PBEsol predicts that FeCu2Al4 [I4/mmm, tetragonal] has an enthalpy of formation of -0.25 eV atom⁻¹.

optB88-vdW gives LiInSe2 (lithium indium diselenide) [R-3m, rhombohedral] (remark: doubtful: it includes the strain energy of another functional's geometry) an enthalpy of formation of -0.84 eV atom⁻¹.

MS-B86bl gives HfSc7As4 [I-42m, tetragonal] an enthalpy of formation of -0.96 eV atom⁻¹.

r2SCAN gives Zr2CoGe2 [C2/m] an enthalpy of formation of -0.75 eV atom⁻¹.

HSE06 gives Ti2In2N [R-3m] (remark: doubtful: it includes the strain energy of another functional's geometry) an enthalpy of formation of -0.88 eV atom⁻¹.

PET-OMAD-S (machine-learned potential) gives La8As3PSe4 [C2, monoclinic] an enthalpy of formation of -1.71 eV atom⁻¹.

LDA gives ordered HfS0.25Se0.25Te1.5 [Pm, monoclinic] (remark: doubtful: it includes the strain energy of another functional's geometry) an enthalpy of formation of -0.81 eV atom⁻¹.

vdW-DF3-opt1 gives TiTaW2Mo4 [R-3m] (remark: doubtful: it includes the strain energy of another functional's geometry) an enthalpy of formation of -0.15 eV atom⁻¹.

HSE06 predicts that Sr3As2 (strontium arsenide) [Immm, orthorhombic] has an enthalpy of formation of -1.17 eV atom⁻¹. When Sr3As2 (phase not stated) is measured, the formation enthalpy is -147.3 kcal/mol, or -1.278 eV/atom (298 K).

r2SCAN gives ScRhAu2 [I-4m2, tetragonal] an enthalpy of formation of -0.68 eV atom⁻¹.

rVV10 gives a nanosheet of SnTe (tin telluride) [Pnma, orthorhombic] (1 layer thick) an enthalpy of formation of -0.12 eV atom⁻¹.

LDA gives Zn3Al2Se6 [R3, rhombohedral] (remark: doubtful: it includes the strain energy of another functional's geometry) an enthalpy of formation of -0.72 eV atom⁻¹.

MACE-MPA-0 (machine-learned potential) predicts that ordered AlAs0.8Sb0.2 [Imm2, orthorhombic] has an enthalpy of formation of -0.41 eV atom⁻¹.

r2SCAN gives Hf3TiRu2 [Amm2] an enthalpy of formation of -0.52 eV atom⁻¹.

HSE06 gives Ti2TaMo6 [C2/m, monoclinic] (remark: doubtful: it includes the strain energy of another functional's geometry) an enthalpy of formation of -0.05 eV atom⁻¹.

PBEsol gives CuAg2InTiSe4 [P-42m] an enthalpy of formation of -0.44 eV atom⁻¹.

HSE06 gives ordered Ga0.6Al0.4P [Imm2, orthorhombic] an enthalpy of formation of -0.60 eV atom⁻¹.

HSE06 predicts that TaGa2Al [I4/mmm] (remark: doubtful: it includes the strain energy of another functional's geometry) has an enthalpy of formation of -0.27 eV atom⁻¹.

vdW-DF predicts that K4LiAg3Se4 [I-42m, tetragonal] has an enthalpy of formation of -0.95 eV atom⁻¹.

r2SCAN gives YInSe3 [P21/m, monoclinic] an enthalpy of formation of -1.42 eV atom⁻¹.

MACE-MPA-0 (machine-learned potential) gives Ni10AlGaAs2 [I4/mmm] an enthalpy of formation of -0.32 eV atom⁻¹.

r2SCAN gives FeCoPt5Ni3 [Cm] (remark: doubtful: it includes the strain energy of another functional's geometry) an enthalpy of formation of -0.20 eV atom⁻¹.

OFR2 gives YO (yttrium monoxide) [R-3m, rhombohedral] (remark: doubtful: it includes the strain energy of another functional's geometry) an enthalpy of formation of -3.02 eV atom⁻¹.

MACE-MPA-0 (machine-learned potential) predicts that Ba2CaRuO6 [Fm-3m, cubic] (remark: not the ground state) has an enthalpy of formation of -2.32 eV atom⁻¹.

PBEsol gives In4Ga3Te6Se [P-1] an enthalpy of formation of -0.27 eV atom⁻¹.

r2SCAN predicts that D022-TiNi3 has an enthalpy of formation of -0.41 eV atom⁻¹. In experiments on TiNi3 (P63/mmc), the formation enthalpy is -140.16 kJ/mol (298 K).

r2SCAN gives InAl2GaBP5 [Cm, monoclinic] (remark: doubtful: it includes the strain energy of another functional's geometry) an enthalpy of formation of -0.35 eV atom⁻¹.

PBEsol gives ordered BaMgAgAl0.25Ga0.75 [R3m, rhombohedral] an enthalpy of formation of -0.24 eV atom⁻¹.

MACE-MPA-0 (machine-learned potential) gives Sr4IrS6 [R-3c, rhombohedral] an enthalpy of formation of -1.55 eV atom⁻¹.

r2SCAN predicts that Sc3Ag2Ga4 [C2/m, monoclinic] has an enthalpy of formation of -0.54 eV atom⁻¹.

PBEsol predicts that MgTaVO6 [Cm, monoclinic] has an enthalpy of formation of -2.68 eV atom⁻¹.

BLYP predicts that Zr3AlSe [Cmcm] (remark: doubtful: it includes the strain energy of another functional's geometry) has an enthalpy of formation of -0.62 eV atom⁻¹.